First-principles data

CoB2O4F (P32) / PBE+U / unit-cell edge length a 6.767 Å / cell parameter along the c axis 6.251 Å